Simulation summary

Compound & Case & Method & Remark & Isotropic HFCC for ¹³C [MHz] & Dipolar part of the ¹³C hyperfine interaction, (A∥ − A_iso)/2 [MHz] & ∫(ρ↑ − ρ↓) dV over the atom's Voronoi cell [electrons] \\
\hline
3C-SiC & Pt_Si, 3C polytype, charge 0, spin 1, about Cs symmetry, nucleus: C with 4 Si at 1.88 to 1.89 Å, 4.78 Å from the atom with the most spin, mean of 4 alike & DD-PBE0 on HSE06 geometries & the ground state is unsure & 10.2 & 1.48 & 0.028 \\
diamond (C) & nearest-neighbor Be_C–Si_C pair, charge -1, spin 1/2, about C3v symmetry, nucleus: C with 3 C at 1.51 to 1.53 Å and 1 Be at 1.61 Å, 2.51 Å from the atom with the most spin, mean of 3 alike & PBEsol on HSE06 geometries & - & 12.2 & 7.45 & 0.061 \\